Q: What does r²SCAN molecular dynamics give for the recoil ejection of O from the surface of rearranged form of bare monoclinic ZrO2(001) (kick along the outward normal to the O atom, which has 2 O-Zr bonds to the surface and is outermost, 1.07 nm² cell at 0 K, one trajectory after a recoil of 10.22 eV)?
A: The kinetic energy of O along the surface normal at t = 4.99 fs is 8.50 eV, the kinetic energy of O along the surface normal at t = 10.82 fs is 5.32 eV, the kinetic energy of O along the surface normal at t = 16.99 fs is 3.43 eV, the kinetic energy of O along the surface normal at t = 26.04 fs is 2.27 eV, the kinetic energy of O along the surface normal at t = 37.22 fs is 1.44 eV and the kinetic energy of O along the surface normal at t = 50.97 fs is 0.96 eV.

Q: What does r²SCAN molecular dynamics give for the recoil ejection of O from the surface of bare bixbyite Y2O3(111) (O atom 1.36 Å below the topmost atom, with 4 O-Y bonds to the surface, 11.09 eV recoil along the outward surface normal, 1.94 nm² cell, 0 K, single trajectory)?
A: The kinetic energy of O along the surface normal at t = 42.55 fs is 2.46 eV, the kinetic energy of O along the surface normal at t = 52.71 fs is 1.95 eV, the kinetic energy of O along the surface normal at t = 63.98 fs is 1.59 eV and the kinetic energy of O along the surface normal at t = 74.17 fs is 1.38 eV.